DFT results

compound & symmetry & system & measured & theory & work function Φ [eV] \\
\hline
(101) FeIn₃ surface & P4₂/mnm & - & - & DFT (r2SCAN) & 4.27 \\
(101̄2) hcp Hf surface & P6₃/mmc & - & Hf (P63/mmc): work function 3.9 eV (commercially pure, 0.2-3% Zr) & DFT (r2SCAN) & 3.64 \\
CoRu3 & P63/mmc & (20-21) surface, no spin & - & DFT (LDA) & 5.31 \\
(210) La₃MgN surface & Pm3̄m & - & - & DFT (PBEsol) & 2.65 \\
(101) Zr₂Si surface & I4/mcm & - & - & r2SCAN+rVV10 & 3.34 \\
KIr2O6 & P-31m & (10-12) surface & - & DFT (r2SCAN) & 5.26 \\
(0001) Y₅Ga₃ surface & P6₃/mcm & - & - & DFT (r2SCAN) & 2.88 \\
(211) ErNi₄P₂ surface & P4₂/mnm & spin polarisation off & - & DFT (r2SCAN) & 4.26 \\